MgFeSiO4 (Imma, No. 74), element: Si | PET-OMat, harmonic (on a structure that the potential relaxed and DFT didn't) | lowest optical phonon at Γ (negative if imaginary) by a learned potential 165 cm⁻¹ | highest phonon at Γ without the LO shift by a learned potential 806 cm⁻¹ | lowest phonon among the waves that double the cell (negative if imaginary) by a learned potential 136 cm⁻¹ | most imaginary phonon (negative, or 0 if there is none) by a learned potential 0 cm⁻¹ | top of the phonon spectrum by a learned potential 962 cm⁻¹ | mean phonon frequency by a learned potential 423 cm⁻¹
Ac2NiCoO6 (R-3) | r2SCAN+U | magnetisation 0.29 T
Gd2Pd2Bi (P4/mbm, No. 127) | r²SCAN | shear modulus 27 GPa | Young's modulus 74 GPa
PtAu5In4 (P3m1, No. 156), no spin | r²SCAN | density 13.11 g/cm³ | cohesive energy 3.51 eV/atom | states at Fermi level 0.29 per eV per atom